Computed values

[DFT-HSE06] zinc-blende GaAs, Ga on the As site (Ga_As), charge -1, spin 1/2, about C3v symmetry, nucleus: As with 4 Ga at 2.44 to 2.48 Å, 3.95 Å from the atom with the most spin, mean of 3 alike (remark: the isotropic part lacks core polarization; in a test radical the isotropic part was over 25% off the all-electron value): A_iso(⁷⁵As) = 39.3 MHz, ⁷⁵As anisotropic hyperfine constant b (A∥ = a + 2b) = 13.1 MHz